Calculated properties

Calculations on MgHfNi2H6 (magnesium hafnium nickel hydride) (space group Amm2, orthorhombic) with r²SCAN (remark: the magnetic order is undecided) yield a largest atom-resolved magnetic moment of 0.29 μB, a saturation magnetisation μ_0M_s of 0.09 T, a modulus of the electron spin polarization P(EF) of 34 % and a FM stabilisation energy against the most favourable competing order of 4 meV per magnetic atom.
With r²SCAN, we obtain for VMnFeGe (vanadium manganese iron germanide) (space group F-43m, cubic) a largest atom-resolved magnetic moment of 3.18 μB, a saturation magnetisation μ_0M_s of 0.91 T and a modulus of the electron spin polarization P(EF) of 58 %.
Calculations on ferropseudobrookite (FeTi2O5) with GGA-PBE yield a largest atom-resolved magnetic moment of 3.28 μB, a saturation magnetisation μ_0M_s of 0.00 T and a FM stabilisation energy against the most favourable competing order of -47 meV per magnetic atom.
With r²SCAN, we obtain for Chevrel phase EuMo6S8 a largest atom-resolved magnetic moment of 6.64 μB, a saturation magnetisation μ_0M_s of 0.25 T, a modulus of the electron spin polarization P(EF) of 33 % and a FM stabilisation energy against the most favourable competing order of 2 meV per magnetic atom.